Compound & Symmetry & System & Method & Remark & Result \\
\hline
TiSi2 (Strukturbericht C54), (113) twin boundary, P on Ti site & - & one solute per 0.72 nm² of boundary, lattice parameters ordered a < b < c & r2SCAN & not checked against measurements; the fracture surfaces are metastable & Rice-Wang embrittlement energy per solute atom, signed negative for embrittlers and positive for cohesion enhancers, solute at its lowest-energy site on either fracture surface -2.14 eV; Δ(2γ_int), solute at its most stable site on either fracture surface -0.48 J/m²; free-surface segregation energy ΔE_seg^FS in TiSi2, relative to the solute on a substitutional bulk site, for the most stable site on either fracture surface (negative = segregation favored) -4.60 eV \\
diamond cubic Si & Fd-3m & S on Si's site next to interstitial C, charge +1, spin 1/2, about Cs symmetry, nucleus: Si with 4 Si at 2.34 to 2.36 Å, 3.37 Å from the atom with the most spin, mean of 2 alike & r²SCAN on HSE06 geometries & the isotropic part lacks core polarization & isotropic ²⁹Si hyperfine parameter A_iso -19.4 MHz; ²⁹Si anisotropic HFCC A_aniso (A∥ = A_iso + 2A_aniso) -5.06 MHz \\
La,Si-codoped polar orthorhombic (Pca2_1) Hf0.5Zr0.5O2 with La on 6.25% and Si on 3.12% of the cation sites and compensating vacancies on 1.56% of the O sites & - & stress-free, one Zr15Hf14La2SiO63 SQS, homogeneous ferroelectric reversal, oxygen shifting across the cation planes via the Pbcm phase & r²SCAN+rVV10 & includes an atom's hop to another site & VTS per cation 33.65 Å^3; calculated bandgap energy (at the transition state) 4.21 eV \\
In/Nb-codoped HfO2 in the antipolar Pbca phase, 3.12 cation% In and 3.12 cation% Nb & - & fully relaxed, single Hf30InNbO64 SQS & r²SCAN+rVV10 & not checked against measurements & smallest of the three pseudocubic lattice parameters 4.990 Å; second-longest pseudocubic lattice parameter 5.048 Å; maximum pseudocubic lattice parameter 5.218 Å \\
B4C & Cm & interstitial Co & G₀W₀@r²SCAN + r²SCAN relaxation energies & a lower state may be missing; less sure for a partly filled d or f shell; the host's gap may be too narrow; not converged with the cell's size; not checked against measurements & acceptor level (0/-1) above Ev 2.53 eV \\
gaseous IrCp(CNMe) & - & name: (cyclopentadienyl)(methyl isocyanide)iridium & ωB97M-V without VV10//ωB97X-D3(BJ) & a ground state's spin is unsure & electric dipole moment 3.26 D \\
SiO2(101) surface in the α-cristobalite phase with a silanol number of 4.9 OH/nm² (single silanols) & - & etch step (*O)3SnF + H2O(g) → (*O)2SnF(OH)···*OH (H2O adding across the Sn-O back bond; Sn in place of the reacting Si atom), cell area 1.63 nm² & r²SCAN+rVV10 & - & change in surface-normal dipole per cell with products adsorbed vs. the pre-reaction surface (outward positive) 0.09 e Å \\
hydroxylated α-Al2O3(0001), with 15.3 bridging OH per nm² & - & band of the Hf-O stretch of O bonded to C and Hf (mixed with the motion of the slab's own bonds; one mode per cell) at the reacting site after the step O-H* + Hf(OMe)4 → O-Hf(OMe)3* + MeOH, 1.4 nm² cell & rev-vdW-DF2 & such values missed their lab check in r2SCAN+rVV10; the product may have lower forms; less sure, as it couples to atoms that were held & harmonic frequency 438 cm⁻¹ \\